Calculated properties

## Si2N2O, recoiling O atom, sinoite structure, axes c < b < a, bonded to 2 Si, 200-atom cell at 0 K, kicked along [-0.39 1 -0.21], 48° from pointing at a bonded neighbour, on a line that passes 0.6 Å from the N atom 2.6 Å ahead, one trajectory after a recoil of 22.6 eV
r2SCAN molecular dynamics results
closest O-Si approach in the cell: 1.34 Å
closest Si-Si approach in the cell: 2.52 Å

## the aqueous cleavage of the Si-O bond of Si(OH)3-OSO2OH (a cluster model of SiO2 in sulfuric acid) by H2PO4⁻, 3 further explicit waters, etchant at 1 mol/L, associative path
ωB97M-V/SMD//B3LYP-D4 results
remark: this method missed its lab check
Gibbs energy barrier at 25 °C (largest rise from the reactants or any minimum reached first): 27.2 kJ/mol
log10 of the Eyring rate per bond in s⁻¹ (25 °C, 1 mol/L of etchant): 8.0